{"formula": "Sn3Si6C", "sg": "Imm2", "xc": "r2SCAN meta-GGA", "electronic density of states near the Fermi level (within about 0.2 eV) [states/eV per atom]": 0.119}
{"formula": "Y3Sc2(11-20) slab", "sg": "R-3m", "case": "film thickness 6.8 Å", "xc": "DFT-LDA", "electronic density of states near the Fermi level (within about 0.2 eV) [states/eV per atom]": 2.295}
{"formula": "IrCo2(0 0 1) slab", "sg": "C2/m", "case": "film thickness 17.5 Å", "xc": "DFT (PBEsol)", "electronic density of states near the Fermi level (within about 0.2 eV) [states/eV per atom]": 1.346, "spin polarisation of the electronic states near the Fermi level [%]": -2.35, "largest local spin magnetic moment μ_spin [μ_B]": 1.767}
{"formula": "NbRu3", "sg": "P63/mmc", "case": "(0001) surface, 4.3 Å film", "xc": "HSEsol", "electronic density of states near the Fermi level (within about 0.2 eV) [states/eV per atom]": 0.906}